Computed values

formula, system, functional, remark, harmonic vibrational wavenumber [cm⁻¹], harmonic vibrational wavenumber after ⁷Li → ⁶Li substitution of the defect Li atom [cm⁻¹]
α-gallium nitride, "In_Ga-Li_Ga associate, charge -2, Cs symmetry, local vibrational mode: the 6th highest of 9, mostly of atoms other than the defect's Li, in a phonon gap", r2SCAN meta-GGA, "its lab check passed, but had no case like this", 501, 502